Relaxed structures from a DFT study of Al(C2H5)2(dmap) adsorbed on Al-terminated Ni2Al3(10-11)

They can include metastable forms and reference structures, such as a clean host or a free molecule. Learned potentials proposed many of the starting structures, and made any amorphous part.

A slab (Al97C9H22NNi48O), relaxed in rev-vdW-DF2 with the first 80 atoms held:
178
Lattice="14.4624 0 0 -5.5086 13.3723 0 0 0 27.5" pbc="T T F"
Al 3.022 0.398 6
Al 11.372 2.069 6
Al 5.26 3.741 6
Al -0.852 5.412 6
Al 7.498 7.084 6
Al 1.386 8.755 6
Al 9.737 10.427 6
Al 3.625 12.099 6
Al 5.679 1.039 6.107
Al 8.526 1.554 6.054
Al -0.432 2.711 6.107
Al 2.414 3.226 6.054
Al 7.918 4.382 6.107
Al 10.764 4.897 6.054
Al 1.806 6.054 6.107
Al 4.652 6.569 6.054
Al 10.156 7.725 6.107
Al -1.46 8.24 6.054
Al 4.044 9.397 6.107
Al 6.891 9.912 6.054
Al -2.068 11.068 6.107
Al 0.779 11.583 6.054
Al 6.283 12.74 6.107
Al -5.333 13.255 6.054
Ni 1.365 1.507 7.418
Ni 9.716 3.178 7.418
Ni 3.604 4.85 7.418
Ni -2.508 6.521 7.418
Ni 5.842 8.193 7.418
Ni -0.27 9.864 7.418
Ni 8.081 11.536 7.418
Ni 1.969 13.207 7.418
Ni 10.133 0.478 7.528
Ni 4.022 2.149 7.528
Ni 12.372 3.821 7.528
Ni 6.26 5.492 7.528
Ni 0.148 7.164 7.528
Ni 8.498 8.835 7.528
Ni 2.386 10.507 7.528
Ni -3.725 12.178 7.528
Al 5.819 0.945 8.839
Al -0.292 2.617 8.839
Al 8.058 4.288 8.839
Al 1.946 5.96 8.839
Al 10.296 7.631 8.839
Al 4.184 9.303 8.839
Al -1.928 10.974 8.839
Al 6.423 12.646 8.839
Al 2.973 0.43 8.892
Al 8.477 1.587 8.946
Al 11.324 2.102 8.892
Al 2.365 3.258 8.946
Al 5.212 3.773 8.892
Al 10.716 4.929 8.946
Al -0.9 5.445 8.892
Al 4.604 6.601 8.946
Al 7.45 7.116 8.892
Al -1.508 8.273 8.946
Al 1.338 8.788 8.892
Al 6.843 9.944 8.946
Al 9.689 10.459 8.892
Al 0.73 11.616 8.946
Al 3.577 12.131 8.892
Al -5.381 13.287 8.946
Ni 10.275 0.383 10.257
Ni 4.163 2.054 10.257
Ni 12.514 3.726 10.257
Ni 6.402 5.397 10.257
Ni 0.29 7.069 10.257
Ni 8.64 8.74 10.257
Ni 2.529 10.412 10.257
Ni -3.583 12.083 10.257
Ni 12.932 1.025 10.366
Ni 6.82 2.696 10.366
Ni 0.708 4.368 10.366
Ni 9.058 6.04 10.366
Ni 2.946 7.711 10.366
Ni -3.166 9.383 10.366
Ni 5.185 11.054 10.366
Ni -0.927 12.726 10.366
Al 8.614 1.496 11.649
Al 10.84 4.843 11.644
Al 4.723 6.513 11.643
Al 0.86 11.533 11.643
Al -5.261 13.205 11.636
Al 5.765 0.978 11.748
Al -0.297 2.619 11.698
Al 2.516 3.168 11.709
Al 8.035 4.305 11.715
Al 10.259 7.653 11.727
Al -1.378 8.184 11.653
Al 4.155 9.321 11.725
Al 6.975 9.851 11.652
Al -1.945 10.989 11.706
Al 6.387 12.673 11.736
Al 2.918 0.454 11.764
Al 11.293 2.131 11.785
Al 5.171 3.811 11.75
Al -0.943 5.465 11.774
Al 1.899 5.992 11.757
Al 7.415 7.136 11.785
Al 1.299 8.818 11.777
Al 9.657 10.484 11.783
Al 3.544 12.15 11.771
Ni 13.117 0.894 13.217
Ni 6.99 2.571 13.158
Ni 0.858 4.266 13.177
Ni 9.235 5.908 13.214
Ni 3.13 7.593 13.192
Ni -2.998 9.276 13.197
Ni 5.361 10.937 13.186
Ni -0.742 12.618 13.197
Ni 1.296 1.625 13.333
Ni 9.618 3.236 13.291
Ni 3.499 4.872 13.316
Ni -2.596 6.581 13.265
Ni 5.755 8.235 13.292
Ni -0.367 9.937 13.282
Ni 8.011 11.588 13.278
Ni 1.906 13.249 13.262
Al 3.143 0.565 14.434
Al -0.595 2.82 14.402
Al 5.183 3.581 14.409
Al 11.083 4.685 14.411
Al 4.955 6.328 14.414
Al 7.118 9.751 14.45
Al -2.202 11.2 14.438
Al 1.065 11.392 14.427
Al -4.939 13.031 14.36
Al 8.729 1.407 14.463
Al 11.341 1.995 14.496
Al 7.757 4.44 14.459
Al -0.804 5.475 14.483
Al 7.535 7.089 14.499
Al 10.118 7.742 14.499
Al -1.238 8.104 14.45
Al 1.386 8.718 14.481
Al 3.971 9.446 14.485
Al 9.728 10.367 14.504
Al 3.672 12.108 14.483
Al 6.263 12.744 14.517
Al 5.741 1.009 14.576
Al 1.783 6.086 14.555
Al 2.442 3.235 14.758
H 3.76 7.025 16.405
H 0.433 1.363 16.583
H 4.935 5.678 16.614
O 2.288 3.441 16.668
C 4.173 6.299 17.137
H 2.828 1.514 17.185
H 4.745 2.903 17.479
Al 2.624 5.082 17.534
C 0.712 1.767 17.567
C 2.135 2.294 17.557
H 1.094 7.807 17.64
H 0.005 2.568 17.832
H 0.124 5.446 17.769
H 5.568 7.845 17.823
C 4.869 7.103 18.245
H 0.618 0.951 18.301
C 0.973 5.757 18.407
C 4.831 3.315 18.495
H 5.551 4.143 18.475
C 0.93 7.283 18.597
H 5.463 6.462 18.916
H 4.145 7.655 18.865
C 2.521 2.72 18.98
N 3.514 3.816 18.96
H -0.038 7.633 18.993
H 5.2 2.526 19.173
H 1.711 7.633 19.292
H 0.79 5.261 19.382
H 2.906 1.851 19.546
H 1.632 3.101 19.505
C 3.643 4.401 20.312
H 4.377 5.214 20.288
H 2.674 4.804 20.63
H 3.976 3.636 21.034

A slab (Al97C9H22NNi48O), relaxed in rev-vdW-DF2 with the first 80 atoms held:
178
Lattice="14.4624 0 0 -5.5086 13.3723 0 0 0 27.5" pbc="T T F"
Al 3.022 0.398 6
Al 11.372 2.069 6
Al 5.26 3.741 6
Al -0.852 5.412 6
Al 7.498 7.084 6
Al 1.386 8.755 6
Al 9.737 10.427 6
Al 3.625 12.099 6
Al 5.679 1.039 6.107
Al 8.526 1.554 6.054
Al -0.432 2.711 6.107
Al 2.414 3.226 6.054
Al 7.918 4.382 6.107
Al 10.764 4.897 6.054
Al 1.806 6.054 6.107
Al 4.652 6.569 6.054
Al 10.156 7.725 6.107
Al -1.46 8.24 6.054
Al 4.044 9.397 6.107
Al 6.891 9.912 6.054
Al -2.068 11.068 6.107
Al 0.779 11.583 6.054
Al 6.283 12.74 6.107
Al -5.333 13.255 6.054
Ni 1.365 1.507 7.418
Ni 9.716 3.178 7.418
Ni 3.604 4.85 7.418
Ni -2.508 6.521 7.418
Ni 5.842 8.193 7.418
Ni -0.27 9.864 7.418
Ni 8.081 11.536 7.418
Ni 1.969 13.207 7.418
Ni 10.133 0.478 7.528
Ni 4.022 2.149 7.528
Ni 12.372 3.821 7.528
Ni 6.26 5.492 7.528
Ni 0.148 7.164 7.528
Ni 8.498 8.835 7.528
Ni 2.386 10.507 7.528
Ni -3.725 12.178 7.528
Al 5.819 0.945 8.839
Al -0.292 2.617 8.839
Al 8.058 4.288 8.839
Al 1.946 5.96 8.839
Al 10.296 7.631 8.839
Al 4.184 9.303 8.839
Al -1.928 10.974 8.839
Al 6.423 12.646 8.839
Al 2.973 0.43 8.892
Al 8.477 1.587 8.946
Al 11.324 2.102 8.892
Al 2.365 3.258 8.946
Al 5.212 3.773 8.892
Al 10.716 4.929 8.946
Al -0.9 5.445 8.892
Al 4.604 6.601 8.946
Al 7.45 7.116 8.892
Al -1.508 8.273 8.946
Al 1.338 8.788 8.892
Al 6.843 9.944 8.946
Al 9.689 10.459 8.892
Al 0.73 11.616 8.946
Al 3.577 12.131 8.892
Al -5.381 13.287 8.946
Ni 10.275 0.383 10.257
Ni 4.163 2.054 10.257
Ni 12.514 3.726 10.257
Ni 6.402 5.397 10.257
Ni 0.29 7.069 10.257
Ni 8.64 8.74 10.257
Ni 2.529 10.412 10.257
Ni -3.583 12.083 10.257
Ni 12.932 1.025 10.366
Ni 6.82 2.696 10.366
Ni 0.708 4.368 10.366
Ni 9.058 6.04 10.366
Ni 2.946 7.711 10.366
Ni -3.166 9.383 10.366
Ni 5.185 11.054 10.366
Ni -0.927 12.726 10.366
Al 8.601 1.502 11.636
Al 2.498 3.172 11.643
Al 4.737 6.516 11.649
Al -1.38 8.189 11.646
Al 6.968 9.856 11.644
Al 0.864 11.528 11.649
Al -5.249 13.196 11.65
Al 5.786 0.966 11.727
Al -0.337 2.649 11.735
Al 8.041 4.302 11.711
Al 10.861 4.827 11.705
Al 1.925 5.974 11.71
Al 10.297 7.629 11.693
Al 4.154 9.325 11.726
Al -1.964 11 11.732
Al 6.398 12.66 11.713
Al 2.939 0.455 11.77
Al 11.271 2.125 11.755
Al 5.178 3.801 11.786
Al -0.942 5.484 11.767
Al 7.419 7.139 11.788
Al 1.305 8.809 11.782
Al 9.646 10.477 11.781
Al 3.546 12.153 11.788
Ni 13.107 0.918 13.172
Ni 6.996 2.568 13.194
Ni 0.881 4.246 13.184
Ni 9.221 5.931 13.198
Ni 3.114 7.592 13.2
Ni -2.982 9.274 13.196
Ni 5.368 10.937 13.213
Ni -0.751 12.606 13.194
Ni 1.293 1.555 13.266
Ni 9.644 3.27 13.313
Ni 3.507 4.906 13.281
Ni -2.636 6.542 13.337
Ni 5.756 8.248 13.275
Ni -0.348 9.907 13.28
Ni 7.99 11.607 13.286
Ni 1.891 13.264 13.287
Al 8.852 1.361 14.39
Al 11.458 2.166 14.423
Al 2.666 3.047 14.438
Al 7.814 4.432 14.444
Al -0.912 5.296 14.447
Al 4.889 6.395 14.443
Al 10.004 7.851 14.384
Al -1.166 8.008 14.404
Al 7.195 9.719 14.418
Al 1.027 11.416 14.444
Al 3.03 0.362 14.48
Al 5.619 1.071 14.498
Al -0.421 2.706 14.538
Al 5.261 3.713 14.503
Al 1.675 6.109 14.459
Al 7.481 7.053 14.51
Al 1.417 8.757 14.502
Al 3.997 9.426 14.497
Al 9.791 10.493 14.496
Al -2.085 11.09 14.517
Al 3.635 12.064 14.507
Al 6.173 12.848 14.461
Al -5.119 13.125 14.461
Al 10.842 4.815 14.721
H 10.713 6.989 16.514
H 9.255 1.613 16.622
O 10.595 4.921 16.642
H 7.839 2.687 16.734
C 8.68 2.269 17.318
C 10.72 6.211 17.31
H -1.591 6.222 17.351
H 8.628 6.59 17.367
H 12.743 1.958 17.534
H 7.239 4.889 17.8
Al 10.031 3.62 17.853
H 7.514 0.557 18.056
H 11.439 0.885 18.051
C -2.427 6.347 18.056
C 9.43 6.403 18.099
C 8.147 1.371 18.447
C 12.146 1.652 18.409
H -2.356 7.355 18.494
C 7.582 5.001 18.839
H 9.486 7.271 18.777
N 9.062 5.165 18.863
H -2.304 5.602 18.853
H 8.967 0.903 19.015
C 11.421 2.857 19.041
H 12.832 1.156 19.116
H 7.529 1.931 19.168
H 7.097 5.884 19.287
H 12.173 3.587 19.386
H 7.304 4.107 19.41
H 10.906 2.518 19.962
C 9.509 5.254 20.277
H 10.592 5.41 20.322
H 9.267 4.318 20.795
H 8.998 6.091 20.781

A slab (Al97C9H22NNi48O), relaxed in rev-vdW-DF2 with the first 80 atoms held:
178
Lattice="14.4624 0 0 -5.5086 13.3723 0 0 0 27.5" pbc="T T F"
Al 3.022 0.398 6
Al 11.372 2.069 6
Al 5.26 3.741 6
Al -0.852 5.412 6
Al 7.498 7.084 6
Al 1.386 8.755 6
Al 9.737 10.427 6
Al 3.625 12.099 6
Al 5.679 1.039 6.107
Al 8.526 1.554 6.054
Al -0.432 2.711 6.107
Al 2.414 3.226 6.054
Al 7.918 4.382 6.107
Al 10.764 4.897 6.054
Al 1.806 6.054 6.107
Al 4.652 6.569 6.054
Al 10.156 7.725 6.107
Al -1.46 8.24 6.054
Al 4.044 9.397 6.107
Al 6.891 9.912 6.054
Al -2.068 11.068 6.107
Al 0.779 11.583 6.054
Al 6.283 12.74 6.107
Al -5.333 13.255 6.054
Ni 1.365 1.507 7.418
Ni 9.716 3.178 7.418
Ni 3.604 4.85 7.418
Ni -2.508 6.521 7.418
Ni 5.842 8.193 7.418
Ni -0.27 9.864 7.418
Ni 8.081 11.536 7.418
Ni 1.969 13.207 7.418
Ni 10.133 0.478 7.528
Ni 4.022 2.149 7.528
Ni 12.372 3.821 7.528
Ni 6.26 5.492 7.528
Ni 0.148 7.164 7.528
Ni 8.498 8.835 7.528
Ni 2.386 10.507 7.528
Ni -3.725 12.178 7.528
Al 5.819 0.945 8.839
Al -0.292 2.617 8.839
Al 8.058 4.288 8.839
Al 1.946 5.96 8.839
Al 10.296 7.631 8.839
Al 4.184 9.303 8.839
Al -1.928 10.974 8.839
Al 6.423 12.646 8.839
Al 2.973 0.43 8.892
Al 8.477 1.587 8.946
Al 11.324 2.102 8.892
Al 2.365 3.258 8.946
Al 5.212 3.773 8.892
Al 10.716 4.929 8.946
Al -0.9 5.445 8.892
Al 4.604 6.601 8.946
Al 7.45 7.116 8.892
Al -1.508 8.273 8.946
Al 1.338 8.788 8.892
Al 6.843 9.944 8.946
Al 9.689 10.459 8.892
Al 0.73 11.616 8.946
Al 3.577 12.131 8.892
Al -5.381 13.287 8.946
Ni 10.275 0.383 10.257
Ni 4.163 2.054 10.257
Ni 12.514 3.726 10.257
Ni 6.402 5.397 10.257
Ni 0.29 7.069 10.257
Ni 8.64 8.74 10.257
Ni 2.529 10.412 10.257
Ni -3.583 12.083 10.257
Ni 12.932 1.025 10.366
Ni 6.82 2.696 10.366
Ni 0.708 4.368 10.366
Ni 9.058 6.04 10.366
Ni 2.946 7.711 10.366
Ni -3.166 9.383 10.366
Ni 5.185 11.054 10.366
Ni -0.927 12.726 10.366
Al 8.596 1.5 11.642
Al 4.734 6.519 11.643
Al -1.388 8.191 11.633
Al 6.979 9.854 11.649
Al -5.256 13.201 11.645
Al -0.329 2.639 11.729
Al 2.496 3.171 11.652
Al 8.027 4.306 11.726
Al 10.85 4.836 11.653
Al 1.93 5.974 11.705
Al 10.261 7.658 11.735
Al -1.935 10.978 11.701
Al 0.881 11.524 11.71
Al 6.401 12.662 11.714
Al 2.932 0.452 11.772
Al 5.776 0.974 11.75
Al 11.289 2.121 11.785
Al 5.173 3.803 11.78
Al -0.931 5.469 11.784
Al 7.418 7.136 11.77
Al 1.282 8.812 11.763
Al 4.129 9.337 11.75
Al 9.658 10.489 11.786
Al 3.536 12.17 11.751
Ni 13.109 0.895 13.212
Ni 7.003 2.577 13.195
Ni 0.878 4.261 13.199
Ni 9.234 5.923 13.184
Ni 3.132 7.605 13.197
Ni -2.979 9.249 13.217
Ni 5.355 10.929 13.16
Ni -0.78 12.621 13.176
Ni 1.28 1.566 13.267
Ni 9.629 3.219 13.291
Ni 3.506 4.925 13.282
Ni -2.578 6.573 13.278
Ni 5.782 8.235 13.258
Ni -0.337 9.984 13.335
Ni 7.983 11.595 13.292
Ni 1.861 13.231 13.319
Al -1.052 8.009 14.35
Al 8.842 1.304 14.409
Al 2.647 3.084 14.447
Al 1.664 6.193 14.434
Al 4.934 6.384 14.428
Al 1.518 8.937 14.431
Al -2.222 11.165 14.413
Al 3.538 11.928 14.408
Al -5.025 13.048 14.417
Al 3.061 0.446 14.48
Al 5.638 1.078 14.535
Al 11.416 2.082 14.499
Al -0.463 2.724 14.503
Al 5.265 3.715 14.488
Al 7.849 4.431 14.486
Al 10.985 4.74 14.453
Al -0.864 5.345 14.505
Al 7.545 7.091 14.481
Al 10.134 7.73 14.515
Al 7.098 9.764 14.462
Al 9.709 10.357 14.498
Al 6.112 12.804 14.455
Al 4.117 9.361 14.583
Al 0.798 11.603 14.768
H 7.687 1.931 16.32
H -1.049 9.597 16.58
H 8.901 0.647 16.669
O 0.642 11.812 16.69
C 8.091 1.262 17.112
H 1.322 9.922 17.187
H 3.165 11.312 17.482
H -2.191 13.258 17.509
Al 6.537 0.073 17.55
C -0.804 10.004 17.571
C 0.572 10.644 17.567
H 9.381 2.903 17.793
H 4.872 1.892 17.887
H -1.575 10.737 17.85
C 8.676 2.163 18.21
H -0.826 9.17 18.29
C 4.996 0.944 18.445
C 3.638 0.23 18.507
C 3.237 11.696 18.511
H 3.956 12.525 18.522
H 7.888 2.726 18.737
H 2.837 0.882 18.892
H 9.236 1.588 18.964
C 0.927 11.084 18.99
N 1.915 12.184 18.977
H 3.599 10.889 19.171
H -1.846 12.713 19.16
H 5.298 1.262 19.463
H 0.026 11.466 19.494
H 1.306 10.221 19.57
H 8.254 0.224 20.313
C 2.042 12.756 20.334
H 1.063 13.119 20.672
H 2.412 11.993 21.04

A slab (Al97C9H22NNi48O), relaxed in rev-vdW-DF2 with the first 80 atoms held:
178
Lattice="14.4624 0 0 -5.5086 13.3723 0 0 0 27.5" pbc="T T F"
Al 3.022 0.398 6
Al 11.372 2.069 6
Al 5.26 3.741 6
Al -0.852 5.412 6
Al 7.498 7.084 6
Al 1.386 8.755 6
Al 9.737 10.427 6
Al 3.625 12.099 6
Al 5.679 1.039 6.107
Al 8.526 1.554 6.054
Al -0.432 2.711 6.107
Al 2.414 3.226 6.054
Al 7.918 4.382 6.107
Al 10.764 4.897 6.054
Al 1.806 6.054 6.107
Al 4.652 6.569 6.054
Al 10.156 7.725 6.107
Al -1.46 8.24 6.054
Al 4.044 9.397 6.107
Al 6.891 9.912 6.054
Al -2.068 11.068 6.107
Al 0.779 11.583 6.054
Al 6.283 12.74 6.107
Al -5.333 13.255 6.054
Ni 1.365 1.507 7.418
Ni 9.716 3.178 7.418
Ni 3.604 4.85 7.418
Ni -2.508 6.521 7.418
Ni 5.842 8.193 7.418
Ni -0.27 9.864 7.418
Ni 8.081 11.536 7.418
Ni 1.969 13.207 7.418
Ni 10.133 0.478 7.528
Ni 4.022 2.149 7.528
Ni 12.372 3.821 7.528
Ni 6.26 5.492 7.528
Ni 0.148 7.164 7.528
Ni 8.498 8.835 7.528
Ni 2.386 10.507 7.528
Ni -3.725 12.178 7.528
Al 5.819 0.945 8.839
Al -0.292 2.617 8.839
Al 8.058 4.288 8.839
Al 1.946 5.96 8.839
Al 10.296 7.631 8.839
Al 4.184 9.303 8.839
Al -1.928 10.974 8.839
Al 6.423 12.646 8.839
Al 2.973 0.43 8.892
Al 8.477 1.587 8.946
Al 11.324 2.102 8.892
Al 2.365 3.258 8.946
Al 5.212 3.773 8.892
Al 10.716 4.929 8.946
Al -0.9 5.445 8.892
Al 4.604 6.601 8.946
Al 7.45 7.116 8.892
Al -1.508 8.273 8.946
Al 1.338 8.788 8.892
Al 6.843 9.944 8.946
Al 9.689 10.459 8.892
Al 0.73 11.616 8.946
Al 3.577 12.131 8.892
Al -5.381 13.287 8.946
Ni 10.275 0.383 10.257
Ni 4.163 2.054 10.257
Ni 12.514 3.726 10.257
Ni 6.402 5.397 10.257
Ni 0.29 7.069 10.257
Ni 8.64 8.74 10.257
Ni 2.529 10.412 10.257
Ni -3.583 12.083 10.257
Ni 12.932 1.025 10.366
Ni 6.82 2.696 10.366
Ni 0.708 4.368 10.366
Ni 9.058 6.04 10.366
Ni 2.946 7.711 10.366
Ni -3.166 9.383 10.366
Ni 5.185 11.054 10.366
Ni -0.927 12.726 10.366
Al 8.611 1.5 11.647
Al 10.846 4.844 11.646
Al 4.724 6.521 11.632
Al -1.381 8.183 11.645
Al 0.862 11.527 11.648
Al -5.258 13.203 11.635
Al 5.769 0.98 11.743
Al -0.301 2.625 11.7
Al 2.514 3.156 11.713
Al 8.042 4.299 11.705
Al 1.935 5.967 11.71
Al 10.261 7.654 11.731
Al 4.148 9.325 11.73
Al 6.979 9.854 11.653
Al -1.948 10.989 11.71
Al 6.389 12.669 11.728
Al 2.922 0.453 11.768
Al 11.291 2.131 11.789
Al 5.171 3.815 11.765
Al -0.933 5.465 11.786
Al 7.417 7.133 11.785
Al 1.297 8.809 11.782
Al 9.657 10.481 11.783
Al 3.542 12.154 11.767
Ni 13.111 0.892 13.195
Ni 6.987 2.573 13.183
Ni 0.865 4.264 13.197
Ni 9.233 5.916 13.211
Ni 3.14 7.595 13.212
Ni -2.984 9.268 13.2
Ni 5.356 10.937 13.18
Ni -0.75 12.621 13.178
Ni 1.289 1.609 13.326
Ni 9.613 3.236 13.287
Ni 3.473 4.865 13.34
Ni -2.589 6.577 13.268
Ni 5.766 8.241 13.279
Ni -0.365 9.941 13.289
Ni 8.007 11.593 13.283
Ni 1.903 13.25 13.257
Al 5.02 6.29 14.348
Al 3.133 0.543 14.442
Al 8.756 1.386 14.448
Al -0.576 2.788 14.409
Al 5.157 3.564 14.438
Al 7.741 4.461 14.436
Al 11.037 4.702 14.427
Al 1.693 6.156 14.43
Al -1.181 8.069 14.428
Al -2.211 11.205 14.447
Al -4.973 13.041 14.379
Al 11.354 2.014 14.507
Al -0.848 5.419 14.51
Al 7.561 7.124 14.505
Al 10.142 7.741 14.509
Al 1.427 8.798 14.494
Al 4.016 9.429 14.508
Al 7.111 9.77 14.458
Al 9.732 10.365 14.495
Al 1.011 11.441 14.454
Al 3.646 12.077 14.477
Al 6.236 12.756 14.502
Al 5.728 1.002 14.565
Al 2.436 3.188 14.772
H 14.13 0.749 16.407
H 3.816 5.443 16.628
H -4.527 12.906 16.595
O 2.131 3.199 16.696
C 0.374 0.298 17.133
H 1.405 5.101 17.06
H -0.448 3.684 17.344
C 2.133 4.404 17.523
C 3.501 5.056 17.606
Al 1.757 1.634 17.651
H 7.962 12.08 17.783
H -2.128 12.325 17.784
H 4.25 1.347 17.939
H 4.255 4.331 17.951
C 8.523 12.928 18.212
H 13.215 2.448 18.343
H 3.466 5.902 18.311
C -0.571 3.31 18.371
C 3.4 1.006 18.56
H 13.286 0.209 18.693
C -2.019 12.852 18.747
N 0.74 2.895 18.931
C 1.685 4.034 18.944
H -1.014 4.107 18.993
H 9.172 12.519 19.003
H -1.056 12.536 19.179
H 1.233 4.914 19.438
H -2.813 12.47 19.409
H 3.547 1.506 19.537
H 2.56 3.72 19.535
H -0.132 1.512 20.269
C 0.561 2.361 20.3
H 1.528 2.021 20.691
H 0.149 3.139 20.965

A slab (Al97C9H22NNi48O), relaxed in rev-vdW-DF2 with the first 80 atoms held:
178
Lattice="14.4624 0 0 -5.5086 13.3723 0 0 0 27.5" pbc="T T F"
Al 3.022 0.398 6
Al 11.372 2.069 6
Al 5.26 3.741 6
Al -0.852 5.412 6
Al 7.498 7.084 6
Al 1.386 8.755 6
Al 9.737 10.427 6
Al 3.625 12.099 6
Al 5.679 1.039 6.108
Al 8.526 1.554 6.054
Al -0.432 2.711 6.108
Al 2.414 3.226 6.054
Al 7.918 4.382 6.108
Al 10.764 4.897 6.054
Al 1.806 6.054 6.108
Al 4.652 6.569 6.054
Al 10.156 7.725 6.108
Al -1.46 8.24 6.054
Al 4.044 9.397 6.108
Al 6.891 9.912 6.054
Al -2.068 11.068 6.108
Al 0.779 11.583 6.054
Al 6.283 12.74 6.108
Al -5.333 13.255 6.054
Ni 1.365 1.507 7.418
Ni 9.716 3.178 7.418
Ni 3.604 4.85 7.418
Ni -2.508 6.521 7.418
Ni 5.842 8.193 7.418
Ni -0.27 9.864 7.418
Ni 8.081 11.536 7.418
Ni 1.969 13.207 7.418
Ni 10.133 0.478 7.528
Ni 4.022 2.149 7.528
Ni 12.372 3.821 7.528
Ni 6.26 5.492 7.528
Ni 0.148 7.164 7.528
Ni 8.498 8.835 7.528
Ni 2.386 10.507 7.528
Ni -3.725 12.178 7.528
Al 5.819 0.945 8.839
Al -0.292 2.617 8.839
Al 8.058 4.288 8.839
Al 1.946 5.96 8.839
Al 10.296 7.631 8.839
Al 4.184 9.303 8.839
Al -1.928 10.974 8.839
Al 6.423 12.646 8.839
Al 2.973 0.43 8.892
Al 8.477 1.587 8.946
Al 11.324 2.102 8.892
Al 2.365 3.258 8.946
Al 5.212 3.773 8.892
Al 10.716 4.929 8.946
Al -0.9 5.445 8.892
Al 4.604 6.601 8.946
Al 7.45 7.116 8.892
Al -1.508 8.273 8.946
Al 1.338 8.788 8.892
Al 6.843 9.944 8.946
Al 9.689 10.459 8.892
Al 0.73 11.616 8.946
Al 3.577 12.131 8.892
Al -5.381 13.287 8.946
Ni 10.275 0.383 10.257
Ni 4.163 2.054 10.257
Ni 12.514 3.726 10.257
Ni 6.402 5.397 10.257
Ni 0.29 7.069 10.257
Ni 8.64 8.74 10.257
Ni 2.529 10.412 10.257
Ni -3.583 12.083 10.257
Ni 12.932 1.025 10.366
Ni 6.82 2.696 10.366
Ni 0.708 4.368 10.366
Ni 9.058 6.04 10.366
Ni 2.946 7.711 10.366
Ni -3.166 9.383 10.366
Ni 5.185 11.054 10.366
Ni -0.927 12.726 10.366
Al 2.486 3.161 11.628
Al 6.97 9.865 11.64
Al 0.862 11.532 11.644
Al -5.244 13.204 11.647
Al 5.802 0.965 11.716
Al 8.603 1.511 11.651
Al 11.267 2.13 11.738
Al 5.158 3.794 11.738
Al 10.837 4.838 11.687
Al -0.956 5.483 11.723
Al 1.908 5.985 11.716
Al 4.739 6.514 11.652
Al 10.263 7.634 11.729
Al -1.379 8.184 11.658
Al 4.159 9.325 11.712
Al -1.961 10.998 11.724
Al 6.392 12.665 11.721
Al 2.946 0.452 11.785
Al -0.352 2.66 11.762
Al 8.008 4.326 11.781
Al 7.414 7.155 11.759
Al 1.299 8.815 11.775
Al 9.649 10.484 11.775
Al 3.545 12.158 11.787
Ni 13.115 0.912 13.173
Ni 7.016 2.586 13.249
Ni 0.909 4.244 13.173
Ni 3.522 4.907 13.235
Ni 3.112 7.602 13.182
Ni -3.006 9.278 13.181
Ni 5.365 10.927 13.211
Ni -0.747 12.6 13.201
Ni 1.29 1.557 13.281
Ni 9.658 3.261 13.331
Ni 9.23 5.884 13.307
Ni -2.599 6.565 13.283
Ni 5.747 8.252 13.262
Ni -0.359 9.911 13.28
Ni 7.998 11.59 13.277
Ni 1.883 13.262 13.284
Al 5.568 1.108 14.441
Al 8.845 1.354 14.398
Al 11.436 2.069 14.399
Al 2.72 3.034 14.41
Al 5.302 3.8 14.398
Al -0.784 5.427 14.375
Al 7.457 7.013 14.435
Al 7.186 9.702 14.414
Al 1.067 11.38 14.421
Al 3.019 0.35 14.503
Al 1.789 6.066 14.49
Al 4.851 6.428 14.465
Al 10.061 7.8 14.476
Al -1.262 8.083 14.463
Al 1.364 8.69 14.487
Al 3.95 9.442 14.471
Al 9.768 10.448 14.491
Al -2.111 11.091 14.501
Al 3.656 12.089 14.509
Al 6.228 12.788 14.477
Al -5.116 13.107 14.456
Al -0.424 2.738 14.58
Al 11.006 4.788 14.597
Al 7.935 4.322 14.724
O 11.264 4.736 16.451
H 9.671 5.96 16.823
H 7.669 1.995 16.913
Al 12.788 3.649 16.879
H 1.503 4.207 16.878
H 6.143 2.924 16.965
N 7.91 4.108 16.988
H 13.662 0.636 17.217
H 9.715 3.057 17.221
H 6.174 5.297 17.207
H 11.285 1.542 17.382
C 7.17 2.874 17.351
C 10.215 5.153 17.352
H 7.696 6.197 17.377
H -0.38 5.825 17.494
C 9.261 3.978 17.612
C 7.193 5.249 17.611
C 12.126 2.046 17.895
C 1.087 4.277 17.902
C -0.359 4.789 17.881
C 13.232 1.014 18.163
H 1.164 3.269 18.34
H 7.144 2.761 18.449
H 11.525 6.523 18.393
H 1.765 4.936 18.473
C 10.806 5.727 18.629
H 12.871 0.135 18.723
H -0.395 1.447 18.737
H 9.111 3.84 18.701
H 7.157 5.111 18.707
H 11.715 2.402 18.862
H -0.736 4.852 18.92
H 11.32 4.951 19.216
H 10.005 6.152 19.252
